We ran PBEsol on the La-Pt-In compound LaPt4In (F-43m) and found that its lattice parameter a is 7.635 Å, its density ρ is 15.43 g/cm3, its average nearest-neighbor distance ⟨dNN⟩ is 2.845 Å, its shortest Pt–X distance (X in the first shell) is 2.685 Å and its longest Pt bond length in the first coordination shell is 2.714 Å.

When hexagonal WN (P-6m2) is calculated with WC, the density of states N(E) averaged over approximately EF ± 0.2 eV is 0.506 states/eV per atom and the mean magnitude of the group velocity on the Fermi surface is 7.191 10⁵ m/s.

We ran PBEsol on magnesium scandium gallium oxide (MgScGaO4) (R3m) (uniaxial strain ε = +1% along [0001]) and found that its atomic volume is 11 A^3/atom.

We ran PBEsol on calcium chromium oxide (Ca2Cr2O5) (Pbam) (biaxially strained by +1% in the (001) plane) (remark: not the ground state) and found that its net magnetic moment μ is 0.7 μB/atom.

We ran PBE on titanium tin oxide (TiSnO4) (Pmma) and found that its density ρ is 2.355 g/cm3, its average nearest-neighbor distance ⟨dNN⟩ is 1.850 Å, its lattice parameter a is 6.094 Å, its lattice parameter b is 6.119 Å, its lattice parameter c is 8.718 Å and its ⟨dNN⟩ (Sn site, 4-fold coordination) is 1.934 Å.

We ran PBE+U on rubidium potassium manganese fluoride (RbKMnF4) (P4/mmm) and found that its net magnetic moment μ is 0.0 μB/atom.

When scandium copper gallium oxide (ScCu2GaO4) (P-3m1) (uniaxial strain ε = -1.6% along [0001]) is calculated with PBEsol, the lowest zone-center optical phonon frequency (negative if imaginary) is 35.27 cm^-1, the mean electronic dielectric constant ε∞ is 6.026 and the mean long-wavelength refractive index is 2.455.

When PbSnGeSi (Pmm2) (biaxially strained by +1.5% in the (001) plane) is calculated with PET-OMAD-S (machine-learned potential), the atomic volume is 29 A^3/atom.

We ran PBE+D3(BJ) on ordered MoSe1.75Te0.25 (Pm) (biaxially strained by +4.5% in the (001) plane) (remark: doubtful: the gap is so narrow that the bands may be inverted) and found that its CBM effective mass is 0.67 mₑ.

When Sr2HfRuO6 (I4/m) is calculated with r2SCAN+rVV10 (remark: doubtful: it includes the strain energy of another functional's geometry), the E_form is -3.0 eV/atom.

We ran r2SCAN on a sheet of BN (+0.8% biaxial strain in its plane) and found that its elastic strain energy is 3.710 meV/atom and its average in-plane stress σ2D (+ tensile, − compressive) is 2.843 N/m.

We ran r2SCAN+rVV10 on lead tin oxide (PbSn3O4) (Cm) and found that its atomic volume is 18 A^3/atom.